DFT results

| compound | case | theory | remark | log₁₀ of the reaction probability per gas-surface collision at 300 °C, without blocking by the layer |
|---|---|---|---|---|
| CO2(ads) → CO(ads) + O(ads) on Ru(10-15) with a preadsorbed CO density of 8.9 nm⁻² | supercell area of 1.35 nm² | harmonic transition-state theory on r2SCAN+rVV10//rev-vdW-DF2 | the same calculation in rev-vdW-DF2 missed its lab check on clean surfaces' barriers; the layer rearranges into a higher form than its reference, and a lower one may exist; the search may have missed a lower arrangement of the layer; any barrier to entering the layer is left out | -3.9 |
| the reaction MoO2I2* → MoOI2* + O* on Mo(110) precovered with 5.3 I per nm² | 1.12 nm² cell | harmonic transition-state theory on r2SCAN+rVV10//rev-vdW-DF2 | the same calculation in rev-vdW-DF2 missed its lab check on clean surfaces' barriers; the barrier may be too high, as the path starts above the reactants' lowest state; the layer rearranges into a higher form than its reference, and a lower one may exist; may be too fast, as any rise to the separated fragments isn't counted | 0.0 |
| reaction Rh(CH2CHCHCH2)(Cp)* → Rh(CH2CHCHCH)(Cp)* + H* on Rh(111) precovered with 7.6 CO per nm² | supercell area of 1.57 nm² | harmonic transition-state theory on RPBE//rev-vdW-DF2 | only an estimate, as no saddle converged; may be too fast, as any rise to the separated fragments isn't counted | -23.7 |
| CH3CH2I* → CH3CHI* + H* on Ir(111) at an hfac precoverage of 1.9 nm⁻² | 1.61 nm² cell, hfac: hexafluoroacetylacetonate | harmonic transition-state theory on rev-vdW-DF2 | this method missed its lab check on clean surfaces' barriers; any barrier to entering the layer is left out | -0.3 |
| reaction SiH4* → SiH3* + H* on Si-terminated NbSi2(10-12) precovered with 7.8 CH3 per nm² | supercell area of 1.53 nm² | harmonic transition-state theory on rev-vdW-DF2 | this method missed its lab check on clean surfaces' barriers; the surface itself rearranges; the layer rearranges into a higher form than its reference, and a lower one may exist; may include a further rebuilding of the surface; any barrier to entering the layer is left out | -1.3 |